Calculated properties

- Ni2GaGeO6 in R3, No. 146: PBEsol density of states within about 0.4 eV of the Fermi level 0.254 states/eV per atom, spin polarisation near the Fermi level 73.87 %, largest spin moment on one atom 1.198 μB
- Ti3C2Si in P6_3/mmc, No. 194, Pd atom occupying a Si lattice site (Pd_Si), substituted fraction x = 1/8: r2SCAN+rVV10 density of states within about 0.4 eV of the Fermi level 0.330 states/eV per atom
- AuCu2Zn in P4/mmm, No. 123, neutral Au-on-Cu antisite (Au_Cu), simulation box of 32 atoms: r2SCAN density of states within about 0.4 eV of the Fermi level 0.290 states/eV per atom
- Mg3Y3Au2Ga in P-62m, No. 189, neutral Y vacancy (V_Y), simulation box of 27 atoms: mBEEF density of states within about 0.4 eV of the Fermi level 0.651 states/eV per atom
- Pt2Te in P6_3/mmc, No. 194: vdW-DF3-opt1 density of states within about 0.4 eV of the Fermi level 0.474 states/eV per atom
- CrZn6 in I4/mmm, No. 139, Cd atom occupying a Zn lattice site (Cd_Zn) (site 1 of 2), substituted fraction x = 1/24: PBEsol density of states within about 0.4 eV of the Fermi level 0.451 states/eV per atom, spin polarisation near the Fermi level -9.69 %, net spin moment of the cell 0.732 μB, largest spin moment on one atom 1.695 μB
- W3VS4Te4 in P3m1, As substituting for Te (site 2 of 4), 1 in 16: HSE06+D3(BJ) density of states within about 0.4 eV of the Fermi level 0.101 states/eV per atom, spin polarisation near the Fermi level -53.29 %, net spin moment of the cell 4.851 μB, largest spin moment on one atom 1.406 μB
- Ti3TaN in Pm-3m, No. 221, C atom occupying a N lattice site (C_N), substituted fraction x = 1/8: AM05 density of states within about 0.4 eV of the Fermi level 0.701 states/eV per atom
- Sn6GaGe8C3 in P1, No. 1, distant pair: LDA density of states within about 0.4 eV of the Fermi level 0.120 states/eV per atom
- Ca2Au3Bi in P6/mmm, Mg substituting for Ca (next to 8 Au, 4 Bi and 2 Ca), 8.33% Mg: PBEsol (remark: doubtful) density of states within about 0.4 eV of the Fermi level 0.341 states/eV per atom
- IrPd in Fddd: r2SCAN+SOC density of states within about 0.4 eV of the Fermi level 1.063 states/eV per atom
- Fe3Co4Pd3 in P3m1, No. 156, Cu atom occupying a Pd lattice site (Cu_Pd) (site 3 of 3), 16.7% Cu doping: BEEF-vdW density of states within about 0.4 eV of the Fermi level 1.051 states/eV per atom, spin polarisation near the Fermi level -67.19 %, net spin moment of the cell 31.51 μB, largest spin moment on one atom 2.732 μB
- WGe2 in I4/mmm, No. 139: LDA density of states within about 0.4 eV of the Fermi level 0.282 states/eV per atom
- TiMo2AlC2 in P63/mmc, Re substituting for Mo, 1 in 16: r2SCAN density of states within about 0.4 eV of the Fermi level 0.431 states/eV per atom
- ZrTiVN4 in Cmc21: SOGGA density of states within about 0.4 eV of the Fermi level 0.318 states/eV per atom
- BaRh2P2 in I4/mmm, No. 139: r2SCAN density of states within about 0.4 eV of the Fermi level 0.653 states/eV per atom
- Au3Cu7Ga4 in P-1, No. 2, neutral Ga vacancy (V_Ga) (next to 3 Au and 7 Cu), simulation box of 28 atoms: PBEsol density of states within about 0.4 eV of the Fermi level 0.313 states/eV per atom
- Ta13Cr3 in Amm2, No. 38, neutral Cr vacancy (V_Cr) (14-fold site), simulation box of 32 atoms: HSE06 density of states within about 0.4 eV of the Fermi level 0.892 states/eV per atom
- PdNi2Ag3In9 in P3m1: r2SCAN density of states within about 0.4 eV of the Fermi level 0.290 states/eV per atom
- Sc3ZnGa2 in P4/mmm, No. 123, neutral Ga vacancy (V_Ga), simulation box of 24 atoms: LDA density of states within about 0.4 eV of the Fermi level 0.721 states/eV per atom
- Nb10Sn7 in P-31m, Ga substituting for Sn (6-fold site), 1 in 14: HSE06 density of states within about 0.4 eV of the Fermi level 0.469 states/eV per atom
- Cu4ZnCoPb2Se8 in Amm2: optB88-vdW density of states within about 0.4 eV of the Fermi level 0.480 states/eV per atom, spin polarisation near the Fermi level 1.93 %, largest spin moment on one atom 1.162 μB
- ZrTiTe4 in P2/m: v2-sregTM density of states within about 0.4 eV of the Fermi level 0.428 states/eV per atom
- BaRh3Ge2 in P6/mmm, No. 191, Sr atom occupying a Ba lattice site (Sr_Ba), substituted fraction x = 1/6: HSE06 density of states within about 0.4 eV of the Fermi level 0.276 states/eV per atom
- Mg3RuZn8 in P3m1, No. 156, Cd atom occupying a Mg lattice site (Cd_Mg) (next to 1 Mg, 3 Ru and 12 Zn), substituted fraction x = 1/9: r2SCAN density of states within about 0.4 eV of the Fermi level 0.235 states/eV per atom
- Cr4TiSe8 in P-3m1, No. 164, Te atom occupying a Se lattice site (Te_Se) (4-fold site), substituted fraction x = 1/16: r2SCAN density of states within about 0.4 eV of the Fermi level 0.304 states/eV per atom, spin polarisation near the Fermi level 55.82 %, net spin moment of the cell 23.85 μB, largest spin moment on one atom 3.149 μB
- ScVFe4 in F-43m, No. 216, neutral Fe vacancy (Vac_Fe), simulation box of 24 atoms: r2SCAN (remark: doubtful) density of states within about 0.4 eV of the Fermi level 0.742 states/eV per atom, spin polarisation near the Fermi level -42.22 %, net spin moment of the cell 21.92 μB, largest spin moment on one atom 2.758 μB
- In2Ga2STe5 in Cm, No. 8, neutral Ga vacancy (V_Ga) (site 2 of 2), simulation box of 30 atoms: PBEsol density of states within about 0.4 eV of the Fermi level 0.211 states/eV per atom
- ZrNbRu2 in Fm-3m, No. 225, neutral Zr-on-Ru antisite (Zr_Ru), simulation box of 32 atoms: PBEsol density of states within about 0.4 eV of the Fermi level 0.784 states/eV per atom
- SrNi2Zn3 in P6/mmm, No. 191, Mn atom occupying a Ni lattice site (Mn_Ni), substituted fraction x = 1/12: HSE06 density of states within about 0.4 eV of the Fermi level 0.401 states/eV per atom, spin polarisation near the Fermi level -4.34 %, net spin moment of the cell 3.877 μB, largest spin moment on one atom 4.379 μB
- Hf2Ti2CN3 in P4/mmm, No. 123, O atom occupying a C lattice site (O_C), substituted fraction x = 1/4: PBEsol density of states within about 0.4 eV of the Fermi level 0.365 states/eV per atom
- La4Pd2Ag5 in P2/m, No. 10: HSE06 density of states within about 0.4 eV of the Fermi level 0.564 states/eV per atom